Simulation summary

[HSE06] Mg3 Ru1 Sc4 (space group P4/mmm), (110)-oriented surface, t_film = 6.8 Å (remark: doubtful: it includes the strain energy of another functional's geometry): surface energy σ = 1.33 J/m²
[TM] Nb3WAl2C2 (space group P3m1), neutral N interstitial, 32-atom cell: DOS near E_F (about ±0.4 eV) = 0.380 states/eV per atom
[MVS] Mo1 Ru2 Si3 Zr3 (space group Cm), neutral missing Si atom (next to 1 Mo, 2 Ru and 6 Zr), 27 atoms per supercell: DOS near E_F (about ±0.4 eV) = 0.522 states/eV per atom
[PBEsol] Co1 Ru1 Y2 (space group Fm-3m), (110)-oriented surface, t_film = 14.1 Å: workfunction = 3.62 eV